Simulation summary

Formula  Case  Functional  Remark  Bond distance R(C–H) [Å]  Shortest C–C bond length [Å]  Largest bonded C–C distance [Å]  Vertical distance above the highest heavy atom of the adsorbate-free surface [Å]
amorphous SiO2 after drying, with 1.4 free OH/nm² and exposed, strained Si centers  C atom (bonded to H and 2 C) of intact adsorbed acetylacetone (enol), adsorption density 0.69 nm⁻²  r2SCAN+rVV10  one small patch, and a learned potential made the glass; the surface is metastable, as it has a lower form; at best metastable, as a reacted form is lower  1.08  1.39  1.40  0.2